Simulation summary

Compound; System; Functional; Mean length of the bonds involved in the stretch [Å]
Q³ α-cristobalite SiO2(101) surface (4.9 SiOH nm⁻²); "band of the Si-O stretch of O bonded to Hf and Si (mixed with the Hf-O stretch of O bonded to Hf and Si; O-C stretch of CH3 bonded to O; one mode per cell) at the reacting site before the step O-Hf(OMe)3* + H2O → O-Hf(OH)(OMe)2* + MeOH (earlier: Hf(OMe)4 monomer binds at O-H and loses OMe as MeOH), 1.6 nm² per periodic cell"; PBEsol; 1.614